{"formula": "AgSn", "sg": "I4/m", "case": "(100) surface, 15.9 Å film", "xc": "GAM", "work function [eV]": 4.02}
{"formula": "Ti3SiO8", "sg": "Immm", "xc": "MACE-MPA-0 (machine-learned potential)", "remark": "doubtful: the cell and its end members may not have kept one structure", "energy of mixing from TiO2 and SiO2 in the P42/mnm structure [meV/atom]": 33.87}
{"formula": "PtPdTe4", "sg": "C2/m", "case": "(110) surface, 4.0 Å film", "xc": "r2SCAN", "mean distance to the nearest neighbour [Å]": 2.586, "distance between the film's outermost nuclei [Å]": 2.676, "shortest distance between two atoms [Å]": 2.550}
{"formula": "Hf5RhSb2", "sg": "I4/mcm", "xc": "HSE06", "calculated band gap [eV]": 0.00}
{"formula": "GaAlP2", "sg": "R-3m", "case": "(11-20) surface, 9.6 Å film", "xc": "LDA", "remark": "doubtful: it includes the strain energy of another functional's geometry", "surface energy [J/m²]": 1.06}
{"formula": "Lu4S5O3", "sg": "Cm", "xc": "r²SCAN+D4", "remark": "doubtful", "electron effective mass [electron masses]": 1.35}
{"formula": "Pd7Te", "sg": "Fm-3m", "case": "neutral vacant Te site (Va_Te), supercell of 32 atoms", "xc": "r2SCAN", "density of states within about 0.4 eV of the Fermi level [states/eV per atom]": 1.274}
{"formula": "CaCu4In", "sg": "F-43m", "case": "Sr substituting for Ca, 1 in 4", "xc": "LDA", "remark": "doubtful: it includes the strain energy of another functional's geometry", "substitution energy [eV]": 0.75}
{"formula": "AsSe2", "sg": "C2", "case": "isolated sheet, 2-layer stack", "xc": "r²SCAN+D3(BJ)", "remark": "doubtful", "electron effective mass [electron masses]": 1.69}
{"formula": "Ti2FePt", "sg": "P4/mmm", "xc": "mBEEF", "density of states within about 0.2 eV of the Fermi level [states/eV per atom]": 0.830, "mean Fermi velocity [10⁵ m/s]": 2.593}
{"formula": "Co2Pt3Ni", "sg": "P1", "xc": "SevenNet-l3i5 (machine-learned potential)", "volume [Å³ per atom]": 13.5}
{"formula": "(001)-oriented Sc3Si surface", "sg": "Pnma", "case": "8.4 Å thick film", "xc": "HSE06", "density of states within about 0.2 eV of the Fermi level [states/eV per atom]": 0.746}
{"formula": "Ti3Nb3Al10", "sg": "Cmmm", "case": "Hf substituting for Nb (Hf_Nb) (next to 12 Al), sublattice concentration 1/6", "xc": "PBEsol", "density of states within about 0.4 eV of the Fermi level [states/eV per atom]": 0.539}
{"formula": "Hf4C3N", "case": "(110)-oriented slab, parent-cubic {100} orientation, thickness of about 11 Å, with replacement of the outermost carbon by silicon", "xc": "HSEsol", "calculated band gap [eV]": 0.00}
{"formula": "(100)-oriented ThIrSi3 surface", "sg": "I4mm", "case": "6.4 Å thick film", "xc": "PBEsol", "work function [eV]": 4.14}
{"formula": "(11-20)-oriented Ir2Cu3Al3 surface", "sg": "P3m1", "case": "6.2 Å thick film", "xc": "HSE06", "calculated band gap [eV]": 0.00}
{"formula": "(110)-oriented Ba2YMoO6 surface", "sg": "Fm-3m", "case": "8.8 Å thick film", "xc": "LDA", "density of states within about 0.2 eV of the Fermi level [states/eV per atom]": 0.419}
{"formula": "CuNi3Sn2Sb", "sg": "Cm", "case": "(010) surface, 9.9 Å film", "xc": "HSE06", "density of states within about 0.2 eV of the Fermi level [states/eV per atom]": 0.407}
{"formula": "Pd3Bi2MnO8", "sg": "P-1", "xc": "HSE06", "density of states within about 0.4 eV of the Fermi level [states/eV per atom]": 0.019, "largest spin moment on one atom [μB]": 2.843}
{"formula": "LaSe2", "sg": "C2/m", "case": "Sb substituting for Se (Sb_Se) (next to 4 La and 1 Se), sublattice concentration 1/16", "xc": "r2SCAN", "change in volume per atom [%]": 1.867}
{"formula": "(11-20)-oriented β-SrCN2 surface", "case": "3.9 Å thick film", "xc": "HSE06", "calculated band gap [eV]": 4.03}
{"formula": "Zn4S3Te", "sg": "Cm", "case": "Cl substituting for S (Cl_S) (site 5 of 6), sublattice concentration 1/12", "xc": "r2SCAN", "substitution energy [eV]": 1.71}
{"formula": "half-Heusler ThRhSb", "case": "P substituting for Sb (P_Sb), sublattice concentration 1/8", "xc": "HSE06", "calculated widest gap near the Fermi level [eV]": 1.122, "calculated gap between filled and empty levels [eV]": 1.122}
{"formula": "SiO2", "sg": "P1", "case": "Cd substituting for Si (Cd_Si) (site 2 of 4), sublattice concentration 1/8", "xc": "PBEsol", "net spin moment of the cell [μB]": 2, "largest spin moment on one atom [μB]": 0.461}
{"formula": "Ge3Sn2SiN8", "sg": "Pm", "case": "neutral Si-on-Ge antisite (site 1 of 3), 28-atom cell", "xc": "LDA", "calculated widest gap near the Fermi level [eV]": 1.467, "calculated gap between filled and empty levels [eV]": 1.467}
{"formula": "HfSbS4", "sg": "C2/m", "case": "isolated sheet, 1 layer thick", "xc": "HSE06+D3(BJ)", "density of states within about 0.2 eV of the Fermi level [states/eV per atom]": 0.275}
{"formula": "Au3In2Sb", "sg": "C2/m", "case": "neutral Sb on the Au site (Sb_Au) (site 2 of 2), supercell of 36 atoms", "xc": "r2SCAN", "density of states within about 0.4 eV of the Fermi level [states/eV per atom]": 0.359}
{"formula": "(10-11)-oriented LaLuO3 surface", "sg": "R-3", "case": "9.6 Å thick film", "xc": "HSE06", "ionization energy [eV]": 4.77}
{"formula": "(100)-oriented Hf2TiCrN4 surface", "sg": "I-4m2", "case": "10.9 Å thick film", "xc": "WC", "work function [eV]": 2.67}
{"formula": "Ca3Ag4Al7", "sg": "P-1", "case": "neutral O in an interstitial position (O_i), 28-site supercell, all Δμ = 0 relative to the elemental phases", "xc": "r2SCAN", "formation energy [eV]": -3.88}
{"formula": "GeBiTe3", "sg": "C2/m", "xc": "PET-OMat-S (machine-learned potential)", "volume [Å³ per atom]": 32.5}
{"formula": "AgCuHgGeTe4", "sg": "I-4", "case": "neutral vacant Ag site (Va_Ag), supercell of 32 atoms", "xc": "r2SCAN", "mean outward shift of the defect site's first shell of neighbours [Å]": -0.194, "largest shift of a host atom [Å]": 0.213}